Calculated properties

TPSS predicts that MoGeSi [I4mm] (remark: doubtful: it includes the strain energy of another functional's geometry) has a formation enthalpy of -0.37 eV atom⁻¹. PET-MAD-S 1.6+D3(BJ) (machine-learned potential) predicts that NaBiTeSe [P3m1, trigonal] (superlattice period 3 + 3) has a formation enthalpy of -0.54 eV atom⁻¹. rev-vdW-DF2 predicts that Ge₄SSe₃ [Pm, monoclinic] has a formation enthalpy of -0.28 eV atom⁻¹. DFT (PBE) gives α-caesium tin iodide [Pm3̄m, cubic] a formation enthalpy of -1.06 eV atom⁻¹. DFT-LDA predicts that an ultrathin sheet of tantalum disulphide (remark: doubtful: it includes the strain energy of another functional's geometry) has a formation enthalpy of -1.18 eV atom⁻¹. DFT (PBE) gives IrCoSi₂ [Pmc2₁, orthorhombic] a formation enthalpy of -0.62 eV atom⁻¹. PET-OMat-S (machine-learned potential) gives AuPd2 [P-3m1] a formation enthalpy of -0.05 eV atom⁻¹. DFT (PBEsol) gives PtPdTe₂Se₂ [P2, monoclinic] (superlattice period 2 + 2) a formation enthalpy of -0.36 eV atom⁻¹.